Simulation summary

compound  space group  case  theory  result
orthorhombic AgCa2N  Cmcm, no. 63  -  PBEsol  mean atomic volume 19.6 Å³ per atom
monoclinic NiP2S6Zn  P2_1/c, no. 14  -  r²SCAN+rVV10  ρ 3.24 g cm⁻³; E_hull (compound itself excluded from the hull) 37 meV per atom; cohesive energy 3.66 eV/atom
triclinic MoO7V2  P-1, no. 2  -  r²SCAN+U  shear modulus 65 GPa; Young's modulus 172 GPa
Bi2TeO6  P212121  -  HSEsol  magnetization M 0.00 μ_B/atom
orthorhombic F2GeSe  Pna2_1, no. 33  -  HSE06  calculated electronic band gap 4.18 eV
orthorhombic MnN2Ta  Cmcm, no. 63  (111) surface  r²SCAN+rVV10  surface formation energy 2.67 J m⁻²
tetragonal GeOs5Ti4  P4/m, no. 83  -  r2SCAN  magnetization M 0.00 μ_B/atom
monoclinic Al4GeO8  C2/m, no. 12  (20-1) surface  r2SCAN  valence band maximum below the vacuum level 8.43 eV